crystal  case  theory  remark  result
amorphous ternary oxide containing indium and zinc in a mole ratio of 1 to 3  O atom (bonded to 3 In and 2 Zn; to 2 In and 2 Zn without the defect; 3.94 Å from the defect) at interstitial H (charge +1; as a hydroxyl; nearest metals Zn at 2.3 Å, In at 2.5 Å, Zn at 2.7 Å, Zn at 2.7 Å and Zn at 2.8 Å)  HSE06 on r2SCAN geometries  such values missed their lab check; a learned potential made the glass; includes a lasting rearrangement of the glass  ¹⁷O quadrupolar coupling constant C_Q -1.45 MHz
the gas-phase dissociative electron attachment e⁻ + cyclohexene → C6H9⁻ (SMILES [CH]1C=CCCC1) + H  -  PBE0-D3(BJ)//ωB97X-D3(BJ)  not checked against measurements  thermodynamic threshold (T = 0 K) 3.25 eV
Al-doped, O-deficient tetragonal HfO₂ (P42/nmc) with Al on 6.25% of cation sites and compensating vacancies on 1.56% of O sites  on a (001) polar-phase template at -2% epitaxial strain, in its own energetically favored orientation, one Hf₃₀Al₂O₆₃ quasirandom configuration  PBEsol  the same calculation in r2SCAN+rVV10 missed its lab check; the tetragonal cell is distorted, and is tetragonal only on average  mean static relative permittivity at constant strain 27.7; out-of-plane static dielectric constant at fixed strain, with the fourfold axis along the film normal 21.2; minimum principal value of the static relative permittivity tensor at fixed strain 20.6; intermediate principal clamped static permittivity ε^S 30.2; largest principal static relative permittivity ε^S 32.2
a-HfO₂/1L-WS₂ heterostructure  O atom (bonded to 2 Hf at 1.92 to 1.97 Å with an angle of 136°; 6.6 Å into the amorphous HfO2 from the interface) in a stack  HSE06 ΔSCF on HSE06+D3(BJ) geometries  atoms' shifts narrowly missed their lab check; one small model of the interface  ΔE_B(O 1s) referenced to the average line position inside the a-HfO₂ layer -0.54 eV